Task: estimate the optB88-vdW//rev-vdW-DF2 result for CH$_2$CNH adsorbed on the (010) surface of NiSi with mixed Ni/Si termination (lattice parameters b < a < c) (remark: the same calculation in rev-vdW-DF2 missed its lab check on binding energies).
Answer: harmonic Gibbs free energy of adsorption at 10 Pa and 200 °C -1.36 eV, harmonic Gibbs free energy of adsorption at 10 Pa and 300 °C -1.07 eV and harmonic Gibbs free energy of adsorption at 10 Pa and 400 °C -0.79 eV

Task: estimate the rev-vdW-DF2 result for Al(N(CH3)2)2Cp adsorbed on Al/Cu-terminated η2-CuAl(001) (axes b < c < a) (remark: this method missed its lab check on binding energies; an adsorbate's ring lies on the surface, and has nearly left its metal).
Answer: harmonic Gibbs free energy of adsorption at 10 Pa and 200 °C -1.45 eV, harmonic Gibbs free energy of adsorption at 10 Pa and 300 °C -1.08 eV and harmonic Gibbs free energy of adsorption at 10 Pa and 400 °C -0.72 eV